DFT results

At the PET-OMAD-S+D3(BJ) (machine-learned potential) level, the cesium sodium lithium selenide Cs₄Na₃LiSe₄ (space group I-42m, no. 121) shows a transverse speed of sound in a polycrystal of 1.675 km/s and an elastic Debye temperature of 180.1 K.

At the DFT-PBEsol level, the tin silicide Sn₃Si₂ (space group I4₁/amd, no. 141) shows an elastic constant C33 of 85.27 GPa, an elastic constant C44 of 36.28 GPa, a Poisson's ratio (Hill average) of 0.284, a Vickers hardness (empirical estimate) of 4.234 GPa, a longitudinal speed of sound in a polycrystal of 4.375 km/s and a transverse speed of sound in a polycrystal of 2.405 km/s.

According to DFT-PBEsol, SrCu2Se2 (space group I4/mmm) has a theoretical smallest direct gap of 0.821 eV.

According to hybrid DFT (HSE06), the Ir-Rh-Zn-Al compound IrRhZnAl (space group F-43m, no. 216) has a formation energy of -0.90 eV per atom.

At the DFT (r2SCAN) level, Al₂As₂Cs₂S (space group C2/m, no. 12) shows a theoretical band gap of 2.02 eV.

At the DFT-PBEsol level, AgBaRbSe₄V (space group I-4, no. 82) shows a volume of 28.8 Å³ per atom.

According to DFT (r2SCAN), the Ta-Nb-Pt compound TaNbPt (space group Fmmm, no. 69) (on the lattice of TaNbCo) has an electron-phonon coupling constant λ of 0.668 and an electrons' mean free path at 300 K of 2.706 nm.

At the DFT (r2SCAN) level, the indium gallium aluminum arsenide InGa₂AlAs₄ (space group P-42m, no. 111) shows a volume of 24.1 Å³ per atom.

At the rVV10 level, GaHO₂ (space group P1, no. 1) (on the lattice of HFeO2) shows a highest zone-centre vibration of the computed cell of 3123 cm⁻¹.

According to HSE06+D3, Al₂BrIS₂ (space group Cm, no. 8) (+1.2% shear strain between [010] and [100]) (remark: without LO-TO splitting) has a highest zone-center phonon of 500 cm⁻¹.

At the LDA+U level, the dysprosium platinum silicide DyPtSi₃ (space group I4mm, no. 107) shows a magnetic moment of 0.87 μB per atom.

According to DFT (r2SCAN), magnesium cyanamide (MgCN₂) (space group R-3m, no. 166) (-1% biaxial strain in the (11-20) plane) has a volume of 10.7 Å³ per atom.

According to HISS, As₄B₃In (space group P-4m2, no. 115) has a theoretical band gap of 0.93 eV.

According to DFT (r2SCAN), CdPb₄S₃Se₂ (space group I4mm, no. 107) has a formation energy of -0.67 eV per atom.

According to vdW-DF3-opt1, CoIr3Sb4Te4 (space group R3) has a hole mass (harmonic mean over directions) of 0.279 m_e and an energy of mixing from IrSbTe and CoSbTe in the P213 structure of 6.600 meV/atom.

According to r2SCAN+D3(BJ), PS₂ (space group P2₁, no. 4) has a mean distance from the P site to its 3 nearest neighbours of 2.140 Å.

At the DFT-PBEsol level, Sr3La3P3Te2Se (space group Cm) shows a hole mass (harmonic mean over directions) of 0.463 m_e, a shear modulus (Hill average) of 32.44 GPa, a Young's modulus (Hill average) of 80.98 GPa, a highest zone-centre vibration of the computed cell of 246.6 cm⁻¹, an energy of mixing from SrLaPSe and SrLaPTe in the R3m structure of 8.368 meV/atom and a Poisson's ratio (Hill average) of 0.248.

According to HISS, FNaRaS (space group P4/nmm, no. 129) has an electron effective mass of 0.32 electron masses.

According to mBEEF, Li3Ag3In2Al4Se12 (space group I-4) (remark: doubtful: it includes the strain energy of another functional's geometry) has an energy of mixing from Ag3InAl2Se6 and Li3InAl2Se6 in the I-4 structure of -1.876 meV/atom.

At the DFT-PBEsol level, the rubidium cadmium phosphide RbCdP (space group P-6m2, no. 187) (remark: without LO-TO splitting) shows a highest zone-center phonon of 274 cm⁻¹.

According to DFT (r2SCAN), AsCdPSn (space group I2₁2₁2₁, no. 24) (-1% biaxial strain in the (100) plane) (remark: without LO-TO splitting) has a highest zone-center phonon of 328 cm⁻¹.

According to DFT (r2SCAN), the Nb-Pd compound Nb₂Pd₃ (space group Immm, no. 71) (-3% uniaxial strain along [010]) has a lattice constant a of 2.820 Å, a lattice constant b of 3.877 Å, a lattice constant c of 14.43 Å, a density of 10.64 g/cm³, a mean distance to the nearest neighbour of 2.764 Å and a shortest distance from Nb to its first shell of neighbours of 2.750 Å.

According to SevenNet-l3i5+D3(BJ) (machine-learned potential), the cesium potassium mercury oxide CsKHgO₂ (space group I4mm, no. 107) (remark: without LO-TO splitting) has a highest zone-center phonon of 604 cm⁻¹.

According to DFT-PBEsol, Ge₂MgO₅ (space group Cmcm, no. 63) has a lowest optical phonon at the zone centre (negative if imaginary) of 113.7 cm⁻¹.

At the DFT (r2SCAN) level, Zr5Cr (space group Cmmm) shows a density of 6.414 g/cm³, a mean distance to the nearest neighbour of 2.935 Å, a lattice constant a of 4.918 Å, a lattice constant b of 15.14 Å, a lattice constant c of 3.533 Å and a mean distance from the Zr site to its first shell of neighbours of 3.231 Å.

At the SG4 level, Ba5Au2O8 (space group I4/mmm) shows an electron effective mass of 0.57 electron masses.

According to CHGNet 0.3.0 (machine-learned potential), SrVO2 (space group R-3m) (remark: not the ground state) has a lowest optical phonon at the zone centre (negative if imaginary) of 112.3 cm⁻¹.

According to DFT-PBEsol, cubic perovskite BaSiO3 (space group Pm-3m) has a bulk modulus of 201 GPa.

At the TPSS level, zinc-blende CdS (space group F-43m) (+1% biaxial strain in the (110) plane) shows a theoretical smallest direct gap of 1.203 eV. In experiments on unstrained CdS (sphalerite, F-43m), the band gap is 2.42 eV (298 K).

According to DFT (r2SCAN), the Cu-Ag compound CuAg (space group P6/mmm, no. 191) (remark: without LO-TO splitting) has a highest zone-center phonon of 248 cm⁻¹.

At the r2SCAN0 level, As₄GeHg₂Si (space group I-4, no. 82) shows a volume of 24.1 Å³ per atom.

At the DFT (r2SCAN) level, lanthanum nickel borocarbide (LaNi₂B₂C) (space group I4/mmm, no. 139) (on the lattice of LaIr2B2C) shows a mean distance to the nearest neighbour of 1.960 Å and a mean distance from the Ni site to its 4 nearest neighbours of 2.228 Å.